1. cubic silver tantalum oxide (AgTaO3) (Pm-3m), on the lattice of KTaO3: HSE06@PBE theoretical energy band gap 3.27 eV
2. tetragonal lanthanum cobalt platinum silicide (LaCoPtSi2) (I-4m2): PET-OMat-S (machine-learned potential) (remark: without LO-TO splitting) maximum zone-center phonon frequency (no LO-TO splitting) 351 cm^-1
3. trigonal cesium rubidium zirconium fluoride (CsRbZrF6) (P-3m1), -1.5% uniaxial strain along [1-100]: GGA-PBE (remark: doubtful: the result may have an error that comes from the set-up or the analysis) me* 4.70 m₀
4. hexagonal Ti-Al compound TiAl (P-6m2): AM05 enthalpy of formation -0.25 eV atom⁻¹ [experiment: TiAl (P4/mmm): formation enthalpy = -75 kJ/mol]